Computed values

Formula; System; Theory; Remark; Result
(101) face of alpha-cristobalite SiO2 carrying 4.9 hydroxyls per square nanometre as single silanols; "C atom (in a molecule with no bond to the surface; bonded to 3 H and O; one of 3 alike) of intact adsorbed SiPh(OMe)3, adsorbate coverage of 0.61 per nm²"; PBEsol ΔSCF on r2SCAN+rVV10 geometries; not checked against measurements; core-level C 1s binding-energy shift (relative to C bonded to 3 H and O in gaseous SiPh(OMe)3) 0.29 eV
hydroxylated α-Al2O3(0001), with 15.3 bridging OH per nm²; "C atom (in C2H5S; bonded to 2 H, C and S) of the adsorbed product of the step OH* + EtSH → SEt* + H2O, coverage 0.73 per nm²"; PBEsol ΔSCF on r2SCAN+rVV10 geometries; "not checked against measurements; the product may have lower forms"; core-level C 1s binding-energy shift (relative to C bonded to 2 H, C and S in gaseous EtSH) -2.36 eV
Mo(110), with half a layer of O in threefold hollows (2×1); "C atom (in C6H16NSi; bonded to H, N and 2 C; one of 2 alike) of reacted SiH3(NiPr2) (split into C6H16NSi (on O) and H (on Mo)), coverage 0.89 per nm²"; r2SCAN ΔSCF on r2SCAN+rVV10 geometries; "not checked against measurements; other products may be lower; the hole is probably overscreened in this small cell"; "core-level C 1s binding-energy shift (relative to C bonded to H, N and 2 C in gaseous SiH3(NiPr2), after adding the adsorbate-free surface's work function) -0.44 eV; final-state (screening) part of the C 1s shift (relative to C bonded to H, N and 2 C in gaseous SiH3(NiPr2), after adding the adsorbate-free surface's work function) -1.39 eV"
hydroxylated (-111) surface of monoclinic HfO2 with 2.3 terminal and 2.3 bridging OH groups per nm²; "C atom (in C11H13Hf; bonded to 3 H and Hf) of the adsorbed product of the step O-H* + HfCp2Me2 → O-Hf(C5H5)2Me* + CH4, adsorbate coverage of 0.76 per nm²"; HSE06 ΔSCF on r2SCAN+rVV10 geometries; "not checked against measurements; the product may have lower forms"; core-level C 1s binding-energy shift (relative to C bonded to 3 H and Hf in gaseous HfCp2Me2) -0.27 eV
Ru(0001), with a quarter layer of O in hcp hollows (2×2); "C atom (bonded to 3 H and C; 4.5 Å above the adsorbate-free surface's top heavy atom) of intact adsorbed acetylacetone (enol), coverage 0.99 per nm²"; RPBE ΔSCF on r2SCAN+rVV10 geometries; "not checked against measurements; the hole is probably overscreened in this small cell; a charge-transfer final state, so the main line may lie higher"; core-level C 1s binding-energy shift (relative to C bonded to 3 H and C in gaseous Hacac, 1.49 Å from its heavy neighbour, after adding the adsorbate-free surface's work function) -0.14 eV
Si(100)-(2×1), with one OH and one H on each dimer, and every OH on the same side of the row; "C atom (bonded to 3 H and C; one of 2 alike) of intact adsorbed AlMe2(OiPr), coverage 0.85 per nm²"; HSE06 ΔSCF on r2SCAN+rVV10 geometries; not checked against measurements; core-level C 1s binding-energy shift (relative to C bonded to 3 H and C in gaseous AlMe2(OiPr)) -1.31 eV
pristine GaAs (110) facet; "C atom (in C6H18HfN3; bonded to 3 H and N; one of 6 alike) of the adsorbed product of the step Hf(NMe2)4 → Hf(NMe2)3* + NMe2*, adsorbate coverage of 0.74 per nm²"; HSE06 ΔSCF on r2SCAN+rVV10 geometries; "not checked against measurements; the product may have lower forms"; core-level C 1s binding-energy shift (relative to C bonded to 3 H and N in gaseous Hf(NMe2)4) -0.37 eV